Crystal, Space group, Theory, Result
K2NaNiF6, I4/mmm, r2SCAN+U, principal component of the electric field gradient at the potassium site -0.43 ×10²¹ V/m²; η_Q(K) 0.00; K quadrupolar coupling constant C_Q (absolute value) 0.621 MHz; highest nuclear quadrupole resonance frequency of potassium 0.311 MHz; principal component of the electric field gradient at the sodium site 0.60 ×10²¹ V/m²; η_Q(Na) 0.00
Ba2ZnGa4Ge3, P-4m2, r²SCAN, resistivity–mean free path product along the worst axis 198 ×10⁻¹⁶ Ω m²
CeIn2WO8, Cmmm, r²SCAN, valence-band separation E_v1 − E_v2 0.02 eV
Li2Tl2US4, C2/m, r²SCAN, minimum Li–S interatomic distance 2.42 angstrom; minimum U–S interatomic distance 2.71 angstrom; minimum Tl–S interatomic distance 3.31 angstrom
Sc4Ir2Au, R-3m, r²SCAN, imaginary part of the interband dielectric function at 3 eV 11; imaginary part of the interband dielectric function at 5 eV 10
HoCuIn, P-62m, r²SCAN, avg. Bader charge (Ho) 1.50 e; avg. Bader charge (Cu) -1.02 e; avg. Bader charge (In) -0.48 e
SrAg2GeSe2S2, C2, HSE06, calculated E_g 1.1 eV
YZr5P6, C2/m, r²SCAN, bulk elastic modulus 132 GPa
Ga2SbTe4Cl7, P21/c, r2SCAN with spin–orbit coupling, r²SCAN bandgap including SOC 1.34 eV
Bi2TiO5, Cmc21, r²SCAN, distance to the convex hull 14 meV/atom; atomisation energy per atom 5.00 eV atom⁻¹; calculated density 7.31 g/cc; formation energy per atom including spin-orbit coupling -1.952 eV atom⁻¹
Tl3Ce3SnS8, R-3m, HSE06, calculated E_g 0.6 eV
CaAgAu4In2, R-3m, r²SCAN, density of states at the Fermi level 0.37 per eV per atom